Ta3W13 (Amm2), +2% uniaxial strain along [010] by EAM (force field) → strain-induced change in total energy 7.220 meV atom⁻¹, axial stress under uniaxial loading (tensile positive) 7.176 GPa